- reaction Ir(C2H4)2(acac)(g) + 23/2 N2O(g) → Ir(s) + 2 C2H4(g) + 5 CO2(g) + 23/2 N2(g) + 7/2 H2O(g), acac: acetylacetonate: ωB97M-V with measured sublimation enthalpies (remark: this method missed its lab check) ΔH_rxn(298 K) -35.69 eV
- the reaction Mo((CH3)3CN)2(N(CH3)2)2(g) + NH3(g) → Mo(s) + 5 HCN(g) + 7 CH4(g): ωB97M(2) with measured sublimation enthalpies (remark: the same calculation in ωB97M-V missed its lab check) ΔH_rxn(298 K) 3.10 eV